| formula | space group | theory | lowest Γ-point phonon frequency excluding acoustic modes (imaginary reported as negative) [cm^-1] |
|---|---|---|---|
| ordered PbS<sub>0.5</sub>Se<sub>0.5</sub> | Amm2 | DFT (LDA) | -39.87 |